First-principles data

We ran transition-state theory on r2SCAN+rVV10 on HfI4 adsorbed on a full inhibitor layer of pyridine (bound by pyridine → C5H4N* + ½ H2; 4.7 per nm²), less one molecule per cell, on pristine Cu(111) (1.48 nm² periodic slab model) (remark: not checked against measurements; the inhibitors move aside, over an unknown barrier; with estimated vibrations) and found that its k_B T² d ln k_des/dT for molecular desorption at 250 °C is 1.61 eV, its log10 of the frequency factor for molecular desorption in s⁻¹ at 250 °C is 18.2, its 150 °C rate constant for desorption as the intact molecule, as log10(k/s⁻¹) is -1.0, its 250 °C rate constant for desorption as the intact molecule, as log10(k/s⁻¹) is 2.7 and its 350 °C rate constant for desorption as the intact molecule, as log10(k/s⁻¹) is 5.2. When HN(CH₃)₂ on Si-terminated CoSi₂(111) is calculated with detailed balance with unit sticking on r2SCAN+rVV10//rev-vdW-DF2 (remark: the same calculation in rev-vdW-DF2 missed its lab check on binding energies), the log10(k_des/s⁻¹) at 200 °C is 2.7, the log10(k_des/s⁻¹) at 300 °C is 5.1 and the log10(k_des/s⁻¹) at 400 °C is 6.8. When interstitial Na in alpha-quartz SiO2 in P3221 (in the growth that favours it most, with chemical potentials relative to the elements of -0.95 eV for Na) is calculated with r2SCAN with HSE06 band edges (remark: a lower state may be missing; not checked against measurements), the formation energy at the VBM for charge state +1 is -4.07 eV and the formation energy (E_F = E_g/2) is -0.17 eV. We ran optB88-vdW//rev-vdW-DF2 on the reaction Al(CH3)2(Cp)* → Al(CH3)(Cp)* + CH3* on Al/Ir-terminated IrAl(110) (remark: this method puts whole depositions too far uphill) and found that its Δ_rE for separately adsorbed species is -0.27 eV. We ran LDA on 2D NbOBr₂ (monolayer, NbOI₂ prototype) (at +4% strain along the metal-oxygen chain axis with the other axis held, relaxed from a polar start) (remark: not checked against measurements) and found that its 2D stress along the metal-oxygen chain axis (positive if tensile) is 3.69 N/m and its 2D stress along the halogen-bridged axis (positive if tensile) is 0.25 N/m. When an interstitial hydrogen atom neighboring a vacant indium site in zinc-blende indium monophosphide in F4̄3m (-2 charge state, C_3v configuration) is calculated with r²SCAN, the bond length r(H–P) at the defect centre (64-site cell, one-point Brillouin-zone sampling) is 1.417 Å and the total spin moment m_spin is 0 Bohr magnetons. We ran r2SCAN on r2SCAN+rVV10 geometries on adsorbed atomic S on 1 ML H(fcc)/Ru(0001) (surface concentration Γ = 0.99 nm⁻²) and found that its Φ_(surface+adsorbate) is 4.99 eV. We ran PBEsol + Boltzmann transport with electron-phonon scattering on half-Heusler LiInSn (remark: the same calculation in r2SCAN missed its lab check on Hall coefficients for a constant mean free path) and found that its ordinary Hall coefficient R_0 in the weak-field limit at 295 K (negative for electron-like carriers) is -61.3 ×10⁻¹⁰ m³/C and its Hall mobility limited by electron-phonon scattering at T = 295 K is 290 cm2/V·s. We ran PBEsol with spin-orbit coupling on an SnS-type monolayer of SnS (at -2% strain along the zigzag axis with the other axis held, relaxed from a polar start) (remark: not checked against measurements) and found that its valence band maximum relative to the vacuum above (at 0.75 of the way from Γ to X) is -4.392 eV and its conduction-band minimum (CBM) located 0.80 of the way from Γ to Y, measured from the upper-surface vacuum level is -3.307 eV. When a Ga atom (neighbours O at 1.87, 1.90, 1.93, 1.98 and 2.02 Å; nearest metal Ga at 2.86 Å; 4.14 Å from the defect) at an O vacancy (charge +1; the missing O was bonded to 2 Ga; nearest metals Ga at 1.7 Å, Ga at 1.9 Å, Ga at 2.6 Å, In at 3.3 Å and In at 3.6 Å) in amorphous In-Ga-O with In:Ga = 1:2 is calculated with HSE06 on r2SCAN geometries (remark: a learned potential made the glass; this form is never the stable one in HSE06), the site-projected s spin magnetisation (PAW sphere) is 0.002 electrons, the p-orbital spin population in the atom's PAW sphere is 0.002 electrons and the d contribution to the atomic spin moment inside the PAW sphere is 0.001 electrons. We ran r2SCAN+rVV10 on a gain peak (mostly the Ge-H stretch of GeH bonded to three Ge) in the infrared difference spectrum (after less before, reacting groups only, field normal to the surface, 20 cm-1 line width) of the step Ge-H* + Hf(NEtMe)4 → Ge-Hf(NEtMe)3* + HNEtMe on (2×1)-reconstructed Ge(100) surface with each dimer atom capped by a single H (slab model with a cell area of 1.3 nm²) (remark: not checked against measurements; this method's intensities are noisy on Si and Ge, and weak ones by twofold or more; the product may have lower forms) and found that its gain in integrated IR intensity per cell, taken as that of one line of matching height is 42 km/mol. We ran HSE06-D3(BJ)//r2SCAN+rVV10 on the reaction [C4H10O3P]* + Ru(tmm)(CO)3 → [C4H10O3P]Ru(tmm)(CO)2* + CO (Ru(tmm)(CO)3 = tricarbonyl(trimethylenemethane)ruthenium) at a full inhibitor layer of butylphosphonic acid (bound by BuPO3H2 + H* → PC4H10O3* + H2; 5.1 per nm²), less one molecule per cell, on Si(100) (2×1) reconstructed surface with every dimer atom capped by one H (1.18 nm² periodic slab model) (remark: not checked against measurements; from a constrained structure, not a true saddle) and found that its transition-state level, with the zero of energy at the separated reactants is 1.92 eV and its E_TS − E_IS, with the adsorbed state as initial state (IS) is 2.46 eV. We ran HSE06+rVV10 on r2SCAN+rVV10 geometries on 1H-WSe₂ monolayer, free-standing, with two side-by-side Se vacancies in the upper Se plane and one Bi atom (remark: not checked against measurements) and found that its through-sheet diffusion barrier from above, starting at the landing site is 6.86 eV and its ΔE‡ for upward passage through the sheet, relative to the landing site on the lower face is 3.69 eV. We ran ωB97X-D3(BJ) on an intermediate of the gas-phase ligand exchange MoH2Cp2 + AlH3 → MoH3Cp + AlH2Cp (spin singlet, original and newly formed bonds coexisting) and found that its d(Mo–C) for the bond broken by the reaction is 2.24 Å, its Mo-C Mayer bond order (bond broken by the reaction) is 2.51, its d(Al–H) for the bond broken by the reaction is 1.77 Å, its Al-H Mayer bond order (bond broken by the reaction) is 0.32, its Mo–H distance (bond formed in the reaction) is 1.73 Å and its molybdenum-hydrogen bond order from Mayer analysis for the bond that the reaction forms is 0.63. When the gas-phase reaction Ga(OMe) → Ga + OMe is calculated with ωB97M(2)//PBE0-D3(BJ) (remark: not checked against measurements), the bond-breaking enthalpy at 298 K is 400.2 kJ mol⁻¹. We ran r²SCAN on a Ga atom (bonded to 4 O at 1.80 to 1.89 Å) (the higher in coupling of 2 such) in a-InGaZnO₄ (cooling rate 270 K/ps) (non-defective cell, melt-quench realization 5) (remark: such values missed their lab check; a learned potential made the glass; the sign means little, as η is near 1) and found that its ⁷¹Ga NMR quadrupolar coupling parameter C_Q is 17.0 MHz and its quadrupole asymmetry parameter η is 0.93. We ran HSE06 on r2SCAN+rVV10 geometries on wurtzite AlN doped with 16.7% Lu on the cation sites ((0001) film, +2% biaxial strain, Al₄₀Lu₈N₄₈ SQS cell, homogeneous polarization switching via the h-BN-like structure) and found that its calculated VBM–CBM gap (at the transition state) is 3.37 eV. We ran HSE06 on r2SCAN geometries on an In atom (neighbours O at 2.04, 2.10, 2.14, 2.15 and 2.23 Å; nearest metal Ga at 3.01 Å; 4.62 Å from the defect) at an O vacancy (charge +1; the missing O was bonded to 1 In and 2 Ga; nearest metals Ga at 1.8 Å, Ga at 1.8 Å, In at 2.5 Å, Ga at 3.0 Å and Zn at 3.2 Å) in amorphous In-Ga-Zn-O (In:Ga:Zn = 1:3:2) (remark: not checked against measurements; a learned potential made the glass; this method's Ga and In couplings were 30 to 70% too small in two measured radicals; the isotropic part lacks core polarization; this form is never the stable one in HSE06) and found that its isotropic hyperfine interaction with the indium-115 nucleus is 31.9 MHz, its principal value of A(¹¹⁵In) with the smallest magnitude is 30.6 MHz, its intermediate-magnitude principal value of the ¹¹⁵In hyperfine tensor is 30.8 MHz and its ¹¹⁵In hyperfine coupling tensor principal component (largest in magnitude) is 34.4 MHz. When a Si atom (bonded to 3 N at 1.69 to 1.78 Å and 1 Si at 2.31 Å; 2.5 Å from the defect's centre; 1.2 Å into the amorphous Si3N4 from the interface) at an N vacancy (charge -1; 3.3 Å into the amorphous Si3N4 from the interface) in a stack of Si₃N₄/Si(001) is calculated with PBEsol ΔSCF on HSE06 geometries (remark: atoms' shifts narrowly missed their lab check; one small model of the interface; the frozen core made Si's shifts 12% too large in test molecules; includes this model's interface dipole), the Si 2p core-level shift relative to the mean binding energy inside defect-free Si is 0.82 eV, the initial-state part of ΔE_B(Si 2p) w.r.t. the mean E_B of interior sites in the Si with the defect absent is 0.06 eV and the ΔBE(Si 2p), final-state term, w.r.t. mean line inside defect-free Si is 0.76 eV. When H in-diffusion at Si-terminated NiSi₂(111) (the most weakly bound atom of an adsorbed layer of 9.8 H atoms/nm² (5 per cell), with the others left on the surface, from its most stable site up to 2.58 Å deep to that 2.58 to 5.16 Å deep, no tunneling) is calculated with RPBE + harmonic transition-state theory on rescaled rev-vdW-DF2 geometries and vibrations (remark: not checked against measurements), the lg(k/s⁻¹) at 200 °C is 8.1, the lg(k/s⁻¹) at 300 °C is 9.0 and the lg(k/s⁻¹) at 400 °C is 9.6. When column-ordered B-substituted AlN (25% of cations, whole columns along c) in the layered hexagonal structure with the buckling fixed at zero (no applied stress or strain, modeled with an Al₃₆B₁₂N₄₈ cell) is calculated with r²SCAN (remark: not checked against measurements), the ΔE relative to wurtzite is 337.0 meV per formula unit. We ran ωB97M-V/SMD//B3LYP-D4 with 12 explicit outer waters on aqueous [MnCl(H2O)5]²⁺ (octahedral, quintet) and found that its sum of IAO charges on the outer-shell water molecules is 0.75 e. We ran r2SCAN on r2SCAN+rVV10 geometries on the reaction Si-C + CH3OH → Si-OCH3 + H-C of one molecule with one Si-C bond in hydrogenated amorphous silicon carbonitride (SiCN:H) with 39% H (modelled as Si36N22C28H54) (mean over 3 typical bonds) (remark: barely checked against measurements; the glass is a bond-switching model; probably about 0.2 eV too low, to judge by coupled cluster on molecules; many such bonds gave no path) and found that its saddle-point energy (isolated molecule + pristine glass taken as zero) is 2.91 eV and its activation energy relative to the molecule's lowest-energy state next to the bond is 3.15 eV. We ran r2SCAN-D4//ωB97X-D3(BJ) on the gas-phase dissociative electron attachment e⁻ + AlMe2(iBu) → AlMe2 + iBu⁻ (remark: not checked against measurements) and found that its 0 K thermochemical limit for the reaction is 3.15 eV.